NaGaGeSe4 in I-4 | r²SCAN, static, by perturbation theory | maximum static SHG coefficient for parallel polarizations 26.44 pm/V | powder average of the second-order non-linear coefficient d at zero frequency 19.35 pm/V
defect chalcopyrite HgGa2S4 | r²SCAN, static, by perturbation theory | maximum static SHG coefficient for parallel polarizations 28.84 pm/V | powder average of the second-order non-linear coefficient d at zero frequency 21.11 pm/V
Cs8Zn3BeTi4O16 in #6 | r²SCAN, static, by perturbation theory | maximum static SHG coefficient for parallel polarizations 4.55 pm/V | powder average of the second-order non-linear coefficient d at zero frequency 2.62 pm/V
Zn2SiSe4 in I-4 | r²SCAN, static, by perturbation theory | maximum static SHG coefficient for parallel polarizations 29.60 pm/V | powder average of the second-order non-linear coefficient d at zero frequency 21.67 pm/V
InPSe2S2 in #5 | r²SCAN, static, by perturbation theory | maximum static SHG coefficient for parallel polarizations 53.89 pm/V | powder average of the second-order non-linear coefficient d at zero frequency 36.96 pm/V
C2H4B7N7 in #6 | r²SCAN, static, by perturbation theory | maximum static SHG coefficient for parallel polarizations 10.95 pm/V | powder average of the second-order non-linear coefficient d at zero frequency 7.54 pm/V
PON in #155 | r²SCAN, static, by perturbation theory | maximum static SHG coefficient for parallel polarizations 1.51 pm/V | powder average of the second-order non-linear coefficient d at zero frequency 1.04 pm/V
TlNbI3Br2Cl in Cc | r²SCAN, static, by perturbation theory | maximum static SHG coefficient for parallel polarizations 142.93 pm/V | powder average of the second-order non-linear coefficient d at zero frequency 69.36 pm/V
Si3B3O9N in #155 | r²SCAN, static, by perturbation theory | maximum static SHG coefficient for parallel polarizations 0.75 pm/V | powder average of the second-order non-linear coefficient d at zero frequency 0.51 pm/V
Si2B3O6N in #155 | r²SCAN, static, by perturbation theory | maximum static SHG coefficient for parallel polarizations 2.90 pm/V | powder average of the second-order non-linear coefficient d at zero frequency 2.00 pm/V
La4Be5B11O27F in #1 | r²SCAN, static, by perturbation theory | maximum static SHG coefficient for parallel polarizations 2.50 pm/V | powder average of the second-order non-linear coefficient d at zero frequency 1.49 pm/V
HgZn3Te4 in #31 | r²SCAN, static, by perturbation theory | maximum static SHG coefficient for parallel polarizations 102.74 pm/V | powder average of the second-order non-linear coefficient d at zero frequency 49.47 pm/V
MgCd4S5 in #82 | r²SCAN, static, by perturbation theory | maximum static SHG coefficient for parallel polarizations 12.05 pm/V | powder average of the second-order non-linear coefficient d at zero frequency 8.82 pm/V
ZnB2Se4 in #82 | r²SCAN, static, by perturbation theory | maximum static SHG coefficient for parallel polarizations 26.00 pm/V | powder average of the second-order non-linear coefficient d at zero frequency 19.03 pm/V